When HfRh2Sn2 [Pmmn] is calculated with DFT-r2SCAN, the G is 42 GPa and the modulus of elasticity in tension is 115 GPa.
We ran DFT-r2SCAN on Rh$_{2}$Sc$_{7}$Te$_{2}$ [Imm2] and found that its G is 35 GPa and its modulus of elasticity in tension is 91 GPa.
We ran DFT-r2SCAN on Co$_{2}$FeGe [P4/mmm] and found that its G is 101 GPa and its modulus of elasticity in tension is 258 GPa.
When CaMg2Rh [Pnma] is calculated with DFT-r2SCAN, the G is 25 GPa and the modulus of elasticity in tension is 66 GPa.
We ran r²SCAN+rVV10 on STaTe [P3m1] and found that its G is 28 GPa and its modulus of elasticity in tension is 68 GPa.
When Hg$_{5}$S$_{4}$Se [P3m1] is calculated with r²SCAN+rVV10, the G is 13 GPa and the modulus of elasticity in tension is 36 GPa.
We ran DFT-r2SCAN on Al$_{2}$B$_{2}$Mn$_{3}$ [Cmmm] and found that its G is 99 GPa and its modulus of elasticity in tension is 232 GPa.
When Ti3B3N [Cmcm] is calculated with r²SCAN+rVV10, the G is 196 GPa and the modulus of elasticity in tension is 467 GPa.
We ran DFT-r2SCAN on Ce3Ni6Si2 [Im-3m] and found that its G is 51 GPa and its modulus of elasticity in tension is 132 GPa.
We ran r²SCAN+rVV10 on CdLi$_{2}$Sb [Fm-3m] and found that its G is 12 GPa and its modulus of elasticity in tension is 32 GPa.
When Ti2NbSn [Fm-3m] is calculated with DFT-r2SCAN, the G is 43 GPa and the modulus of elasticity in tension is 117 GPa.
When InMg$_{2}$Rh$_{3}$ [Cmmm] is calculated with DFT-r2SCAN, the G is 75 GPa and the modulus of elasticity in tension is 193 GPa.
When Bi$_{2}$FeNaO$_{6}$ [R3] is calculated with r²SCAN+U, the G is 49 GPa and the modulus of elasticity in tension is 127 GPa.
When Mg$_{2}$RhSi$_{2}$ [C2/m] is calculated with DFT-r2SCAN, the G is 47 GPa and the modulus of elasticity in tension is 123 GPa.
When AuCa$_{7}$O$_{16}$ [P1] is calculated with DFT-PBEsol, the G is 42 GPa and the modulus of elasticity in tension is 109 GPa.
When Co$_{3}$RuSc$_{2}$ [P6$_{3}$/mmc] is calculated with DFT-r2SCAN, the G is 28 GPa and the modulus of elasticity in tension is 78 GPa.
We ran DFT-PBEsol on Mo$_{2}$Ti$_{2}$V [R-3m] and found that its G is 52 GPa and its modulus of elasticity in tension is 142 GPa.
When Co$_{2}$GaGe [Fm-3m] is calculated with DFT-r2SCAN, the G is 57 GPa and the modulus of elasticity in tension is 154 GPa.
We ran DFT-r2SCAN on N$_{10}$Sc$_{5}$Zr$_{4}$ [P-1] and found that its G is 149 GPa and its modulus of elasticity in tension is 362 GPa.
When GaSiTi$_{6}$ [P-6m2] is calculated with DFT-r2SCAN, the G is 39 GPa and the modulus of elasticity in tension is 106 GPa.
When B$_{4}$La$_{2}$O$_{9}$ [P-1] is calculated with DFT-r2SCAN, the G is 75 GPa and the modulus of elasticity in tension is 192 GPa.
We ran DFT-r2SCAN on Sm6NpO12 [R-3] and found that its G is 61 GPa and its modulus of elasticity in tension is 160 GPa.
We ran DFT-r2SCAN on AgZr$_{2}$ [I4/mmm] and found that its G is 42 GPa and its modulus of elasticity in tension is 111 GPa.
We ran DFT-r2SCAN on AlCa$_{3}$Pt$_{2}$ [Fd-3m] and found that its G is 34 GPa and its modulus of elasticity in tension is 87 GPa.